Q: What does DD-r2SCAN give for a defect pair of hafnium incorporated on the silicon sublattice and carbon incorporated on the oxygen sublattice (HfSi–CO) in α-quartz O2Si (most favourable atomic arrangement for each defect charge) (remark: depends on the cell's size; the supercell may bias an open shell's anisotropy; not checked against measurements)?
A: The biaxial strain coefficient of the formation energy ((001) plane, tensile strain positive) in charge state +1, Fermi energy at the valence-band maximum is -110 meV/%, the strain derivative of the defect formation energy for uniaxial stress along [100] (tensile strain positive), charge state +1, EF at the VBM, minimum over defect orientations is -154 meV/% and the maximum strain derivative of the defect formation energy over orientations, uniaxial tension along [100], charge state +1, Fermi level at the VBM is 55 meV/%.

Task: estimate the r2SCAN result for a defect pair of nitrogen incorporated on the oxygen sublattice and magnesium incorporated on the scandium sublattice (NO–MgSc) in cubic O3Sc2 in Ia-3 (most favourable atomic arrangement for each defect charge) (remark: the supercell may bias an open shell's anisotropy; not checked against measurements).
Answer: lower bound over defect orientations of the formation energy change per unit tensile biaxial strain in the (001) plane, charge +2, Fermi level at VBM -99 meV/%, biaxial strain coefficient of the defect formation energy ((001) plane, tensile positive), highest value over all orientations, charge state +2, Fermi energy at the valence-band edge 0 meV/%, strain derivative of the defect formation energy for uniaxial stress along [110] (tensile strain positive), charge state +2, EF at the VBM, minimum over defect orientations -46 meV/% and maximum strain derivative of the defect formation energy over orientations, uniaxial tension along [110], charge state +2, Fermi level at the VBM 43 meV/%

Task: estimate the r2SCAN result for a defect pair of zinc incorporated on the tin sublattice and nitrogen incorporated on the oxygen sublattice (ZnSn–NO) in rutile O2Sn in P4_2/mnm (most favourable atomic arrangement for each defect charge) (remark: the supercell may bias an open shell's anisotropy; not checked against measurements).
Answer: biaxial strain coefficient of the formation energy ((001) plane, tensile strain positive) in charge state +2, Fermi energy at the valence-band maximum -92 meV/%, strain derivative of the defect formation energy for uniaxial stress along [100] (tensile strain positive), charge state +2, EF at the VBM, minimum over defect orientations -29 meV/% and maximum strain derivative of the defect formation energy over orientations, uniaxial tension along [100], charge state +2, Fermi level at the VBM -8 meV/%

Q: What does DD-r2SCAN give for interstitial W in monoclinic HfO2 in P21/c (in its lowest form at each charge) (remark: the supercell may bias an open shell's anisotropy; not checked against measurements)?
A: The biaxial strain coefficient of the formation energy ((001) plane, tensile strain positive) in charge state +1, Fermi energy at the valence-band maximum is -88 meV/% and the slope of defect formation energy vs. tensile strain, uniaxial stress along [100], charge +1, Fermi level at the valence band edge is -89 meV/%.